Calculated properties

DFT-r2SCAN gives Ca2NiZn3Ga4 in P-4m2 a 11 component of the elastic stiffness tensor in Voigt notation of 121 GPa, a 12 component of the elastic stiffness tensor in Voigt notation of 26.9 GPa, a 13 component of the elastic stiffness tensor in Voigt notation of 57.1 GPa, a 33 component of the elastic stiffness tensor in Voigt notation of 115 GPa, a 44 component of the elastic stiffness tensor in Voigt notation of 27.2 GPa and a 66 component of the elastic stiffness tensor in Voigt notation of 29.4 GPa.